{"compound": "CuAu-I ordered InGaAs2", "space_group": "P-4m2", "system": "Sn on In's site next to a vacancy of In, In and Ga in alternate (001) planes (the real alloy is mostly random), charge -2, atom: As with 2 Ga at 2.45 Å and 1 In at 2.61 Å, 2.2 Å from the defect", "method": "PBEsol ΔSCF on r2SCAN geometries", "remark": "such values missed their lab check; one k-point can split like atoms by about 0.3 eV", "As 3d XPS chemical shift relative to the defect-free host [eV]": -0.85}
{"compound": "zinc-blende GaAs", "space_group": "F-43m", "system": "Mg on Ga's site next to a vacancy of As, charge -2, atom: As with 3 Ga at 2.42 to 2.43 Å and 1 Mg at 2.61 Å, 2.6 Å from the defect", "method": "HSE06 ΔSCF on r2SCAN geometries", "remark": "such values missed their lab check; one k-point can split like atoms by about 0.3 eV", "As 3d XPS chemical shift relative to the defect-free host [eV]": -0.90}
{"compound": "cubic CdTe", "system": "As_Te–H_i complex, charge 0, atom: As with 1 H at 1.54 Å and 3 Cd at 2.62 Å, part of the defect", "method": "HSE06 ΔSCF on r2SCAN geometries", "remark": "such values missed their lab check", "As 3d BE shift referenced to the arsenic-on-tellurium defect with charge -1 [eV]": 1.12}